{"formula": "Tb₂Al₃Si₂", "sg": "C2/m", "xc": "r2SCAN", "electric field gradient V_zz at Si [×10²¹ V/m²]": 2.02, "asymmetry parameter of the electric field gradient at Si": 0.62}
{"formula": "Ba₃Mo₂O₂(PO₄)₄", "sg": "P-1", "xc": "r2SCAN+U", "elastic stiffness C11 [GPa]": 96.7, "elastic stiffness C12 [GPa]": 23.5, "elastic stiffness C13 [GPa]": 28.7, "elastic stiffness C22 [GPa]": 89.7, "elastic stiffness C23 [GPa]": 42.9, "elastic stiffness C33 [GPa]": 79.6}
{"formula": "Ba₂Ag(BO₃)₂", "sg": "C2/m", "xc": "r2SCAN", "elastic stiffness C11 [GPa]": 67.9, "elastic stiffness C12 [GPa]": 47.9, "elastic stiffness C13 [GPa]": 37.0, "elastic stiffness C22 [GPa]": 203, "elastic stiffness C23 [GPa]": 69.0, "elastic stiffness C33 [GPa]": 123}
{"formula": "La₂Pt₂Ga", "sg": "Cmmm", "xc": "r2SCAN", "remark": "metallic, and in good metals electrons carry most of the heat", "bulk/shear modulus ratio": 3.05, "longitudinal wave velocity [km/s]": 3.37, "transverse acoustic velocity [km/s]": 1.61, "average sound velocity [km/s]": 1.81, "characteristic Debye temperature Θ [K]": 187, "minimum lattice thermal conductivity [W/(m·K)]": 0.44}
{"formula": "Rb₂Ti₆O₁₃", "sg": "C2/m", "xc": "r2SCAN", "hydrostatic pressure coefficient of the energy gap [meV/GPa]": 20.1, "calculated change in band gap per unit volumetric strain [eV]": -2.50, "calculated dE_g^dir/d ln V [eV]": -2.34, "K [GPa]": 125}
{"formula": "Sc6P2SeS3", "sg": "C2/m", "xc": "r2SCAN", "interband part of Im ε(ω) at a photon energy of 3 eV": 5.4, "interband part of Im ε(ω) at a photon energy of 5 eV": 7.2}
{"formula": "Cs₃VF₆", "sg": "P2₁/c", "xc": "r2SCAN+U", "nearest-neighbour bond length d(V–F) [Å]": 1.95, "nearest-neighbour bond length d(Cs–F) [Å]": 2.85}
{"formula": "FeSc₂VO₆", "sg": "P1", "xc": "r2SCAN+U", "CBM effective mass [m₀]": 28.00}
{"formula": "MgNi₃In₂", "sg": "P6/mmm", "xc": "r2SCAN", "ħω_p [eV]": 4.97, "√⟨v_F²⟩ [×10⁵ m/s]": 5.99, "ρ·λ [×10⁻¹⁶ Ω m²]": 12.9, "smallest principal plasma frequency [eV]": 3.38, "maximum plasma frequency [eV]": 7.16, "ρλ along the most favorable axis [×10⁻¹⁶ Ω m²]": 6.84}
{"formula": "AgGa₄", "sg": "Cmcm", "xc": "r2SCAN", "d_NN(Ga–Ga) [Å]": 2.53, "nearest-neighbour bond length d(Ag–Ga) [Å]": 2.67}
{"formula": "TaMn₄Zn", "sg": "F-43m", "xc": "r2SCAN", "lightness (L*)": 83, "a*": 1, "CIELAB b* (+ yellow, − blue)": 5, "CIE 1976 a,b chroma": 5}
{"formula": "Co3(PO4)4", "sg": "P21/c", "xc": "r2SCAN+U", "Co 3d orbital occupancy per atom": 6.7, "occupied Co 3d band centre relative to the VBM [eV]": -4.79, "P 3p orbital occupancy per atom": 1.0, "occupied P 3p band centre relative to the VBM [eV]": -4.99, "O 2p orbital occupancy per atom": 5.0, "occupied O 2p band centre relative to the VBM [eV]": -2.98}